When PdAuSn8 [C222] (+3% biaxial strain in the (100) plane) is calculated with WC (remark: doubtful), the N(E) within ~0.2 eV of EF is 0.417 states/eV per atom.
When Sc4Ni3O6F6 [I-43m] is calculated with PBE+U, the net spin moment is 0.1 μB per atom.
When Ba2LaNbO6 [Fm-3m, no. 225] is calculated with PBE (remark: without LO-TO splitting), the maximum zone-center phonon frequency (no LO-TO splitting) is 768 cm⁻¹.
When iron [I4/mmm, no. 139] (uniaxial strain ε = +1.2% along [001]) is calculated with PBE, the net spin moment is 0.0 μB per atom. When Fe (bct, I4/mmm) is measured, the saturation moment per atom is 2.2 μB (40 K, 0.8 nm film on MgO(001), Au capped, polarised neutron reflection).
We ran PBEsol on Mn2OSe [R-3m, no. 166] (at 15 GPa) and found that its relative change in volume ΔV/V0 is -11.04 %.
We ran PBEsol on t-tellurium (uniaxial strain ε = +0.8% along [1-100]) and found that its energy relative to the unstrained structure is 0.172 meV per atom and its longitudinal stress in uniaxial tension (+) or compression (−) is 0.233 GPa.
We ran LDA on TiCo2Ni [P4/mmm] (-1.6% biaxial strain in the (100) plane) and found that its N(E) within ~0.2 eV of EF is 1.192 states/eV per atom, its mean magnitude of the group velocity on the Fermi surface is 2.167 10⁵ m/s, its spin polarization near the Fermi level is -12.99 % and its maximum site-projected spin moment is 0.571 μB.
We ran GW (G0W0 from PBE) on zincblende aluminum phosphide [F-43m, no. 216] ((001) in-plane biaxial strain of -2%) and found that its calculated lowest direct bandgap is 4.292 eV. Measurements on unstrained AlP (cubic, F-43m) find a smallest direct gap of 3.6 eV (4.2 K, at Γ point).
We ran PBE on NbRu2Al [P4/mmm, no. 123] (strained +6.75% in shear between [110] and [001]) and found that its calculated energy gap is 0.0 eV.
When hexagonal boron nitride is calculated with TPSS, the calculated energy gap is 3.7 eV. Experimentally, it has a band gap of 5.96 eV (hexagonal).
We ran PET-OMAD-S (machine-learned potential) on ordered Ta0.5Nb0.5P [P-6m2, no. 187] (at 8 GPa) (remark: without LO-TO splitting) and found that its maximum zone-center phonon frequency (no LO-TO splitting) is 422 cm⁻¹.
When B2 CoFe [Pm-3m, no. 221] ((001) in-plane biaxial strain of -3.6%) is calculated with PBE, the N(E) within ~0.2 eV of EF is 0.734 states/eV per atom, the mean magnitude of the group velocity on the Fermi surface is 3.741 10⁵ m/s, the spin polarization near the Fermi level is -59.36 %, the maximum site-projected spin moment is 2.745 μB, the energy relative to the unstrained structure is 24.03 meV per atom and the mean in-plane stress (negative in compression) is -7.986 GPa. In the lab, unstrained CoFe (Pm-3m) shows an ordered moment of 2.9 μB (for Fe, ordered alloy, neutron diffraction and magnetometer).
We ran PBEsol on HfTiN [Cmmm, no. 65] (uniaxial strain ε = +1.2% along [010]) and found that its volume per atom is 14 Å^3/atom.
When zirconia [P42/nmc, no. 137] (uniaxial strain ε = -1.2% along [001]) is calculated with HSE06@PBE, the calculated energy gap is 6.0 eV. When unstrained ZrO2 (tetragonal, P42/nmc) is measured, the band gap is 5.8 eV.
When VC [P-6m2] (+2% biaxial strain in the (0001) plane, other dimensions held) is calculated with MACE-MPA-0 (machine-learned potential), the lowest zone-center optical phonon frequency (negative if imaginary) is 427.3 cm⁻¹.
We ran PBEsol on InScO3 [P63/mmc] (-1% biaxial strain in the (0001) plane) and found that its volume per atom is 13 Å^3/atom.
We ran TPSS on LaYAl2O6 [R32, no. 155] and found that its calculated lowest direct bandgap is 4.734 eV.
We ran PBEsol on PtFe [Pm-3m, no. 221] (remark: not the ground state) and found that its N(E) within ~0.2 eV of EF is 1.362 states/eV per atom, its mean magnitude of the group velocity on the Fermi surface is 3.243 10⁵ m/s, its spin polarization near the Fermi level is -80.92 % and its maximum site-projected spin moment is 2.898 μB. In experiments on PtFe (CuAuI type, P4/mmm), the ordered moment is 2.8 μB (for Fe, 300 K, ordered, moment parallel to c, neutron diffraction).
When CuAlCr4S8 [F-43m, no. 216] (+1.5% biaxial strain parallel to (001), zero out-of-plane strain) is calculated with CHGNet 0.3.0 (machine-learned potential), the lowest zone-center optical phonon frequency (negative if imaginary) is 87.67 cm⁻¹.
When an isolated sheet of ScGe2SbS5 (+1% equibiaxial in-plane strain) is calculated with PBEsol (remark: doubtful), the ionization potential (IP) is 6.5 eV.
We ran LDA on W2SnReS8 [P3m1] and found that its N(E) within ~0.4 eV of EF is 0.282 states/eV per atom.
When Ga2NAs [P3m1, no. 156] is calculated with PBE, the volume per atom is 17 Å^3/atom.
When ordered In0.5Ga0.5Sb [P3m1, no. 156] (uniaxial strain ε = +1% along [11-20]) is calculated with PBEsol (remark: without LO-TO splitting), the maximum zone-center phonon frequency (no LO-TO splitting) is 205 cm⁻¹.
When ordered Hf0.75Ti0.25N [R-3m, no. 166] ((10-10) in-plane biaxial strain of +2.4%) is calculated with PBE, the calculated energy gap is 0.0 eV.